When a Cu$_{2}$Ca$_{4}$BaN$_{4}$(001) slab (space group P4/ncc, tetragonal) (terminated by 4 Ca over 4 N, from the bulk band edges) is calculated with DFT (r2SCAN), the IP is 2.18 eV.
We ran hybrid DFT (HSE06) on an ordered Ba$_{0.5}$Ca$_{0.5}$O$_{2}$(001) slab (space group P$\bar{1}$, triclinic) (terminated by O over Ba, from the bulk band edges) and found that its IP is 5.50 eV.
When a TiTl$_{2}$F$_{6}$(10$\bar{1}$0) slab (space group P$\bar{3}$m1, trigonal) (terminated by Tl over F, from the bulk band edges) is calculated with hybrid DFT (HSE06), the IP is 7.63 eV.
We ran DFT (r2SCAN) on a Nb$_{6}$SrK$_{2}$Cl$_{18}$(01$\bar{1}$2) slab (space group R$\bar{3}$, rhombohedral) (terminated by Cl over K, 2 Cl and Nb, from the bulk band edges) and found that its IP is 4.99 eV.
When a ULi$_{4}$O$_{5}$(001) slab (space group I4/m, tetragonal) (terminated by ULi4O5 over ULi4O5, from the bulk band edges) is calculated with DFT (r2SCAN), the IP is 5.02 eV.
We ran DFT (r2SCAN) on an Y$_{13}$Gd$_{3}$O$_{24}$(110) slab (space group C2, monoclinic) (terminated by Y over GdY$_{2}$O$_{6}$, from the bulk band edges) and found that its IP is 4.95 eV.
When a tetragonal calcium titanium oxide(001) slab (terminated by TiO$_{2}$ over CaO, from the bulk band edges) is calculated with DFT (r2SCAN), the IP is 6.60 eV.
We ran r²SCAN+U on a VAlO$_{3}$(001) slab (space group P$\bar{1}$, triclinic) (terminated by V over 3 O, from the bulk band edges) and found that its IP is 4.36 eV.
We ran hybrid DFT (HSE06) on a Mn$_{2}$O$_{4}$B(11$\bar{1}$) slab (space group P2$_{1}$/c, monoclinic) (terminated by O over OB, from the bulk band edges) and found that its IP is 5.73 eV.
We ran DFT (r2SCAN) on the (110) surface of Cu2ZnSnS4 (space group I-4) (ending in S over CuZn, from the bulk band edges) and found that its IP is 5.68 eV. When Cu2ZnSnS4 (I-4) is measured, the ionisation energy is 5.28 eV (single crystal, XPS).
We ran hybrid DFT (HSE06) on a SrB$_{4}$S$_{7}$(110) slab (space group Pmn2$_{1}$, orthorhombic) (terminated by B over S, from the bulk band edges) and found that its IP is 6.75 eV.
We ran hybrid DFT (HSE06) on a C$_{20}$H$_{24}$N$_{2}$O$_{14}$Rb$_{2}$(1$\bar{1}$1) slab (space group P$\bar{1}$, triclinic) (terminated by H (out of HO$_{2}$) over half a layer of H, HO, HO, 2 O (out of HO$_{2}$) and H, from the bulk band edges) and found that its IP is 5.99 eV.
When a C$_{7}$H$_{9}$BrCuN(100) slab (space group C2/c, monoclinic) (terminated by Cu over H, from the bulk band edges) is calculated with hybrid DFT (HSE06), the IP is 5.22 eV.
We ran DFT (r2SCAN) on a Mg$_{4}$CN$_{4}$(210) slab (space group Pnma, orthorhombic) (terminated by Mg over 2 N, from the bulk band edges) and found that its IP is 4.19 eV.
When a NbK$_{3}$S$_{4}$(011) slab (space group Pnma, orthorhombic) (terminated by S over S, from the bulk band edges) is calculated with hybrid DFT (HSE06), the IP is 6.30 eV.
We ran hybrid DFT (HSE06) on an ordered In$_{0.5}$Ga$_{0.5}$N(100) slab (space group Pmc2$_{1}$, orthorhombic) (terminated by GaN over InN, from the bulk band edges) and found that its IP is 6.53 eV.
We ran DFT (r2SCAN) on an IrSr$_{2}$O$_{5}$(100) slab (space group Pnma, orthorhombic) (terminated by half a layer of O over Sr, O and SrIrO$_{2}$, from the bulk band edges) and found that its IP is 4.78 eV.
We ran hybrid DFT (HSE06) on a LaBa$_{2}$SbO$_{6}$(01$\bar{1}$2) slab (space group R$\bar{3}$, rhombohedral) (terminated by O over 2 Ba, from the bulk band edges) and found that its IP is 4.97 eV.
We ran r²SCAN+U on the (010) surface of Ni(VO)2(PO4)2 (space group P21/c) (ending in O over V, from the bulk band edges) and found that its IP is 7.95 eV.
We ran DFT (r2SCAN) on a GdLa$_{7}$O$_{12}$(111) slab (space group I2$_{1}$2$_{1}$2$_{1}$, orthorhombic) (terminated by 3 O over 3 O and 3 O, from the bulk band edges) and found that its IP is 5.37 eV.
When a ZnCd$_{2}$MgTe$_{4}$(001) slab (space group I$\bar{4}$, tetragonal) (terminated by Cd (out of MgCd) over 2 Te, from the bulk band edges) is calculated with r²SCAN+rVV10, the IP is 5.42 eV.
When the (110) surface of MgCd2O3 (space group Cmc21) (ending in O over Cd, from the bulk band edges) is calculated with DFT (r2SCAN), the IP is 6.18 eV.
We ran hybrid DFT (HSE06) on a Cd$_{3}$Te$_{2}$Se(101) slab (space group Cc, monoclinic) (terminated by Cd over CdTe$_{2}$Se, from the bulk band edges) and found that its IP is 5.86 eV.
When a TaNd$_{3}$O$_{7}$(110) slab (space group C222$_{1}$, orthorhombic) (terminated by O over O and 2 O, from the bulk band edges) is calculated with hybrid DFT (HSE06) (remark: 4f levels left out), the IP is 7.50 eV.
We ran hybrid DFT (HSE06) on a Sn$_{7}$Ti$_{3}$O$_{20}$(010) slab (space group Cmmm, orthorhombic) (terminated by 5 O over Ti$_{3}$Sn$_{7}$O$_{10}$, from the bulk band edges) and found that its IP is 8.66 eV.
When the (100) surface of rock-salt PbSe (space group Fm-3m) (ending in PbSe over PbSe, from the bulk band edges) is calculated with r²SCAN+rVV10, the IP is 4.41 eV.
We ran r²SCAN+U on the (010) surface of SrCaMn2O6 (space group Pmc21) (ending in 2 O over O, from the bulk band edges) and found that its IP is 6.20 eV.
We ran DFT (r2SCAN) on a TmSeO$_{3}$Cl(010) slab (space group Pnma, orthorhombic) (terminated by O over TmSeOCl, from the bulk band edges) (remark: 4f levels left out) and found that its IP is 7.84 eV.
When a Bi$_{2}$Ba$_{2}$O$_{2}$S$_{3}$(010) slab (space group C2/m, monoclinic) (terminated by Bi2Ba2O2S3 over Bi2Ba2O2S3, from the bulk band edges) is calculated with hybrid DFT (HSE06), the IP is 4.60 eV.
When a BaMoO$_{6}$Se(010) slab (space group P2$_{1}$/c, monoclinic) (terminated by half a layer of O over O, Mo, half a layer of O and Se, from the bulk band edges) is calculated with DFT (r2SCAN), the IP is 8.23 eV.
When a CuGd$_{2}$RbSe$_{4}$(001) slab (space group Cmcm, orthorhombic) (terminated by RbCuSe over Se, from the bulk band edges) is calculated with hybrid DFT (HSE06), the IP is 4.61 eV.
We ran DFT (r2SCAN) on a beta-digallium triselenide(010) slab (terminated by Se over GaSe, from the bulk band edges) and found that its IP is 5.64 eV.